Simulation summary

* amorphous indium-zinc oxide (1:3 In:Zn), O atom (neighbours Zn at 1.93 Å (which has 4 O), Zn at 1.97 Å (4 O), In at 2.15 Å (5 O), In at 2.24 Å (6 O)), defect-free quenched configuration #6: r²SCAN (remark: not checked against measurements; a learned potential made the glass) O 1s binding energy shift in the initial-state approximation, relative to the O mean in the pristine film 0.53 eV
* acetic acid adsorbed on α-cristobalite SiO2(101) with 4.9 Si-H per nm², molecular adsorption, coverage 0.61 nm⁻²: HSE06-D3//r²SCAN+rVV10 (remark: not checked against measurements; at best metastable, as a reacted form is lower in r2SCAN+rVV10) binding energy to the surface (negative if bound) -0.39 eV
* cubic Y2O3 [#206], nickel interstitial (Ni_i): r²SCAN with HSE06 band edges (remark: a lower state may be missing; the carriers may be the host's own; a charge may not be stable) maximum stable charge state, q_max 4 e
* C on Si's site near the interface of nitrided SiO2 on the polar faces of 4H-SiC, 3.9 Å into the 4H-SiC from interface 2, the C face, (000-1), of 4H-SiC against nitrided SiO2, at a site bonded to 4 C: HISS (remark: one site in one model; one charge is only metastable; the same calculation in HSE06 missed its lab check) Et − Ev (0/-1), 4H-SiC 4.12 eV, Et − Ev (0/-2), 4H-SiC 3.79 eV